{"compound": "Im-3m Ta(110) on Pm-3m ThRh3(110)", "method": "r2SCAN+rVV10", "ideal work of separation [J m⁻²]": 5.26, "minimum atom–atom distance between film and substrate [Å]": 2.49, "work function of Ta minus that of ThRh3 [eV]": 0.604}
{"compound": "S-terminated Ti2SC(0001) with a TiN(001) overlayer", "method": "r2SCAN+rVV10", "ideal work of separation [J m⁻²]": 1.73, "effective work of adhesion min(W_sep, 2γ_metal) [J m⁻²]": 1.73, "equilibrium contact angle [deg]": 91.6, "interlayer distance at the interface [Å]": 2.51}